{"compound": "zinc-blende mercury selenide", "system": "Sn_Se, dopant: Sn, 6.25%", "method": "r2SCAN", "lattice parameter a [Å]": 6.208, "⟨dNN⟩ (dopant site, 4-fold coordination) [Å]": 2.711, "relative change in volume per atom [%]": 1.186}
{"compound": "IrNi₅", "space_group": "P-62m, no. 189", "system": "neutral V_Ni (next to 3 Ir and 9 Ni), iridium-rich, 36 atoms/cell", "method": "PET-OMat-S (machine-learned potential)", "formation energy E_f [eV]": 1.6}